U3Sb2N2 (space group I4/mmm) by PBE → ΔH<sub>f</sub> -0.89 eV per atom
monoclinic CsLi(ClO<sub>4</sub>)<sub>2</sub> (space group No. 5) by HSE06 → ΔH<sub>f</sub> -0.60 eV per atom